Calculated properties

HSE predicts that Se_{N} in Hf₅BN₄ [I4/m] (1/12 substitution) (remark: doubtful: it includes the strain energy of another functional's geometry) has a substitution energy of 4.0 eV.